| crystal | case | functional | remark | closest scandium–oxygen distance, charge state +1 [Å] | Sc displacement from the ideal lattice site, charge state +1 [Å] |
|---|---|---|---|---|---|
| ferroelectric lithium metaniobate | Sc incorporated on the Li sublattice (ScLi) | r2SCAN meta-GGA | this charge state isn't settled | 2.03 | 0.03 |